[MACE-MPA-0 (machine-learned potential)] cubic HfSnO3: minimum optical phonon frequency ω_min at the Γ point (imaginary modes negative) = -159.4 cm^-1
[PBEsol] Sb2SeTe2, two-dimensional crystal, +0.5% uniaxial strain along the shortest lattice vector: minimum optical phonon frequency ω_min at the Γ point (imaginary modes negative) = 50.38 cm^-1